DFT results

Cu3Au-type MnPd3, (111) surface, t_film = 8.9 Å; HISS (remark: doubtful: it includes the strain energy of another functional's geometry); E_surf: 1.25 J/m2
NiAs-type NbS (space group #194), (10-10) surface, t_film = 16.9 Å; HSE12s (remark: doubtful: it includes the strain energy of another functional's geometry); E_surf: 0.82 J/m2
ordered ZnSe0.5Te0.5 (space group #122), (110) surface, t_film = 10.4 Å; SOGGA (remark: doubtful: it includes the strain energy of another functional's geometry); E_surf: 0.38 J/m2
GdCu2Ge2 (space group #139), (100) surface, t_film = 4.0 Å; PET-OMat-S (machine-learned potential); E_surf: 1.20 J/m2
Zr6B2CS3 (space group #12), (100) surface, t_film = 7.5 Å; r2SCAN+SOC (remark: doubtful: it includes the strain energy of another functional's geometry); E_surf: 1.27 J/m2
LaAuAs (space group #156), (11-20) surface, t_film = 8.8 Å; DFT (PBEsol); E_surf: 0.99 J/m2
Zr3Mn2Au (space group #123), (110) surface, t_film = 6.7 Å; hybrid DFT (HSE06) (remark: doubtful: it includes the strain energy of another functional's geometry); E_surf: 0.83 J/m2
Sc3Rh2Ag (space group P4/mmm), (110) surface, 6.8 Å film; DFT (r2SCAN); E_surf: 1.47 J/m2
Nb6VPd (space group #139), (100) surface, t_film = 9.1 Å; DFT (PBEsol); E_surf: 2.33 J/m2
ordered In0.8Al0.2P0.4Sb0.6 (space group #44), (010) surface, t_film = 8.8 Å; r2SCAN+D3(BJ) (remark: doubtful: it includes the strain energy of another functional's geometry); E_surf: 0.65 J/m2
Ca3IrIn3Ge2 (space group P-62m), (10-10) surface, 12.6 Å film; PET-OMAD-S (machine-learned potential); E_surf: 0.88 J/m2
Sr2PbGe2 (space group #65), (100) surface, t_film = 4.0 Å; DFT (r2SCAN); E_surf: 0.79 J/m2